First-principles data

At the DFT-r2SCAN level, VWN2 (No. 25) shows a density of states within about 0.4 eV of the Fermi level of 0.444 states/eV per atom.
According to DFT-PBEsol, neutral V_W in tungsten diarsenide (No. 12) (36 atoms per supercell) has a density of states within about 0.4 eV of the Fermi level of 0.404 states/eV per atom.